We ran r²SCAN on Co4La (I4/mmm) and found that its Co–Co nearest-neighbor distance is 2.34 Å and its La–Co nearest-neighbor distance is 3.13 Å. When Ca2TiPt7P3 (I-4m2) is calculated with r²SCAN, the unscreened free-electron (Drude) plasma energy is 2.56 eV, the minimum unscreened plasma energy over polarizations is 1.75 eV, the lowest volume plasmon energy Ep is 14.44 eV, the solar absorptance αs (opaque) is 46 %, the visible light transmission (VLT) through a 10 nm film is 22 % and the energy width ΔE of the hyperbolic window is 0.00 eV. We ran r2SCAN+U on CuO6SrTe2 (C2/c) and found that its average Bader charge of Sr is 1.70 e, its average Bader charge of Cu is 1.14 e, its average Bader charge of Te is 2.27 e and its average Bader charge of O is -1.23 e. When La4Cd2TlIn (R-3m) is calculated with r²SCAN, the n(La 5d) per atom summed over filled states is 2.3, the centroid of the occupied La 5d PDOS (EF = 0) is -1.56 eV, the n(La 4f) per atom summed over filled states is 0.1, the centroid of the occupied La 4f PDOS (EF = 0) is -0.96 eV, the n(Cd 4d) per atom summed over filled states is 9.9 and the centroid of the occupied Cd 4d PDOS (EF = 0) is -9.04 eV.